Formula & System & Theory & Remark & Result \\
\hline
thermal atomic layer deposition of Mo$_{3}$Si from MoO$_{2}$Cl$_{2}$ followed by SiH$_{2}$Cl$_{2}$ on the Si-terminated Mo$_{3}$Si(110) surface & doses: 10 Pa for 2 s then 100 Pa for 10 s, with 5 s purges & a mean-field microkinetic model on RPBE//rev-vdW-DF2 (worse than guessing on published processes) & this model missed its lab check; some by-products' volatility is assumed; saturation is unsure, as dense layers rebuild the surface; no growth of Mo3Si, with solid SiO2 favoured; that may be false, as this functional puts deposition too far uphill & net per-cycle Mo growth at 300 °C 0.021 atoms/nm²; net per-cycle Si growth at 300 °C 0.042 atoms/nm² \\
baddeleyite-type hafnium(IV) oxide & Mg$_\text{Hf}$–Cu$_\text{i}$, charge +2, spin 1/2, about C1 symmetry, nucleus: Cu with 4 O at 1.81 to 1.84 Å, 1 Mg at 2.49 Å and 1 Hf at 2.65 Å, part of the defect, 3.57 Å from the atom with the most spin & r²SCAN on HSE06 geometries & - & Voronoi atomic spin population ρ 0.004 electrons \\
amorphous In-Ga-Zn oxide (In:Ga:Zn = 1:4:1) & Ga atom (bonded to 4 O at 1.81 to 1.87 Å) (the higher in coupling of 2 such), defect-free, quenched sample 5 & LAK on r²SCAN geometries & such values missed their lab check; a learned potential made the glass & ⁷¹Ga C_Q 11.3 MHz \\
gaseous Zn(EtCp)2 & name: bis(ethylcyclopentadienyl)zinc & G0W0@ωB97X-D3(BJ)//ωB97X-D3(BJ) & not checked against measurements & binding energy of occupied level 26, counted from the highest, with levels of like energy grouped 21.7 eV; binding energy of occupied level 27, counted from the highest, with levels of like energy grouped 22.3 eV; binding energy of occupied level 28, counted from the highest, with levels of like energy grouped 24.5 eV; binding energy of occupied level 29, counted from the highest, with levels of like energy grouped 26.0 eV; binding energy of occupied level 30, counted from the highest, with levels of like energy grouped 27.0 eV \\
4H-carborundum & Ta$_\text{Si}$ defect, 4H polytype, charge 0, spin 1/2, on the quasi-cubic site of Si, about C1 symmetry, nucleus: C with 3 Si at 1.87 to 1.88 Å and 1 Ta at 2.12 Å, 2.12 Å from the atom with the most spin & DD-PBE0 on HSE06 geometries & not fully relaxed & isotropic HFCC for ¹³C -14.4 MHz; anisotropic ¹³C HFC A$_{aniso}$ (A∥ = A$_{iso}$ + 2A_aniso) 1.24 MHz; Voronoi atomic spin population ρ 0.034 electrons \\
Ga vacancy near the interface between Al$_{2}$SiO$_{5}$ and GaN(0001) & 6.1 Å into the GaN from interface 1, the Ga face, (0001), of GaN against Al2SiO5, at a site bonded to 4 N & HSE06 & one site in one model & total spin magnetisation in charge state -3 0.00 Bohr magnetons; d(N–N), shortest across the vacancy in the -3 charge state 3.46 angstrom \\
SiO$_{2}$/4H-SiC(11$\bar{2}$0) interface & C atom (bonded to 4 Si at 1.84 to 1.91 Å; bonded to the added Si; 2.3 Å into the 4H-SiC from the interface) at Si on C's site (charge +4; 2.4 Å into the 4H-SiC from the interface) in a stack & HSE06 & one small model of the interface; includes a wider rearrangement of the stack; atoms move off their sites & net charge on C from ground-state IAO population analysis -1.05 e \\
Si(100)-(2×1), with one F on each dimer atom & one impact of a neutral 25 eV Cl atom, incident along the normal, aimed at a point 0.1 Å from the highest Si atom, on a line that passes 0.59 Å from F 1.5 Å above the top and 0.10 Å from Si at the top, slab at 0 K & r2SCAN & not checked against measurements; one trajectory, not a mean & ΔE$_{final}$ of the relaxed Cl-holding slab and everything that left it, at rest, relative to the untouched slab plus free Cl 1.50 eV \\